- rhombohedral CdInSbSe (space group R3m, no. 160): r²SCAN+rVV10 field gradient Vzz (Sb) -3.38 ×10²¹ V/m², field gradient's asymmetry (Sb) 0.00, quadrupole coupling size (Sb) 44.3 MHz, highest NQR line (Sb) 13.3 MHz, field gradient Vzz (Se) 2.98 ×10²¹ V/m², field gradient's asymmetry (Se) 0.00
- monoclinic O₂₄Pd₅Sr₁₅ (space group C2, no. 5): HSE06 computed band gap 2.82 eV